| formula | symmetry | system | functional | remark | result |
|---|---|---|---|---|---|
| Mn2Ir2SnSi | Pmn2_1 | (001) biaxial strain, ε = +2% | PBE | - | longest Sn bond length in the first coordination shell 2.946 Å; strain perpendicular to the (001) plane -1.908 % |
| galena (PbS) | Fm-3m | +3.6% [111] uniaxial strain | PBEsol | - | strain energy E_s 5.393 meV/atom; uniaxial normal stress (compression negative) 1.965 GPa |
| GaAl3N4 | Pm | -1% [100] uniaxial strain | PBE+D3(BJ) | - | electron effective mass m* 0.28 m_e |
| Sr2TiSnO6 | Fm-3m | (001) biaxial strain, ε = +2% | PBE | doubtful | orientationally averaged effective hole mass (harmonic average) 1.162 m_e |
| In2AlN3 | Imm2 | -3.6% uniaxial strain along [001] | SevenNet-l3i5+D3(BJ) (machine-learned potential) | - | lowest ω_opt(Γ) (< 0 if imaginary) 111.8 cm-1 |
| InGa2N2Bi | P3m1 | - | PET-OMAD-S (machine-learned potential) | - | C11 149.8 GPa; C12 62.85 GPa; C13 30.78 GPa; C33 122.2 GPa; C44 -6.65 GPa |
| InAlB2N4 | Pm | - | r2SCAN | - | d_min(B–first shell) 1.461 Å; longest B bond length in the first coordination shell 1.540 Å |
| GeSi2O6 | C2 | -1% [001] uniaxial strain | rigid-ion Morse (force field) | - | strain energy E_s 0.326 meV/atom; uniaxial normal stress (compression negative) -0.742 GPa |
| TiO2 | P6_222 | at the lattice parameters of SnO2 | PBE | - | mean NN distance 1.891 Å; average of the 4 shortest interatomic distances from the Ti site 1.891 Å |
| WCrSi4 | Cmmm | -0.8% biaxial strain in the (001) plane | LDA | - | electronic DOS in a window of about ±0.2 eV centered on the Fermi energy 0.111 states/eV per atom; average in-plane normal stress (+ tensile, − compressive) -4.791 GPa |
| KLaSn2O6 | Fm-3m | - | r2SCAN | - | E − E(P4/mmm) 85.94 meV/atom |
| SiO2 | C2 | - | PBE+D3(BJ) | doubtful | orientationally averaged effective hole mass (harmonic average) 4.667 m_e |
| wurtzite ZnSe | P6_3mc | +0.5% [0001] uniaxial strain | Stillinger-Weber (force field) | - | strain energy E_s 0.140 meV/atom; uniaxial normal stress (compression negative) 0.396 GPa |
| BiSbSe2Te | - | sheet | LDA | - | calculated band gap 0.82 eV |
| VSe2 | P-3m1 | +2.25% biaxial strain in (0001), no Poisson relaxation | LDA | - | magnetic moment per atom 0.00 μ_B/atom |
| Pb2F2ClBr | P4mm | +1.5% [100] uniaxial strain | PBE | - | electron effective mass m* 0.45 m_e |
| cubic perovskite PbTiO3 | - | initial space group: Pm-3m | r2SCAN | - | calculated min. direct gap 1.909 eV |
| gamma′-Ni3Al | Pm-3m | - | vdW-DF | without LO-TO splitting | highest Γ-point phonon frequency 305 cm-1 |
| GeSi2 | Imm2 | - | GW (G0W0 from PBE) | - | calculated band gap 0.99 eV |
| PbSiGe2 | P-4m2 | - | PBEsol | - | lowest ω_opt(Γ) (< 0 if imaginary) 48.52 cm-1 |
| InAgO | P4/mmm | - | LDA | - | volume per atom 16.4 Å3/atom |
| DyNi9Au2 | P63/mmc | - | PBE | - | volume per atom 13.2 Å3/atom |
| CuPt-ordered In2PAs | R3m | - | GFN1-xTB (tight binding) | - | lowest ω_opt(Γ) (< 0 if imaginary) 28.83 cm-1 |
| AuAgCl2 | R3m | - | PBEsol | - | volume per atom 23.1 Å3/atom |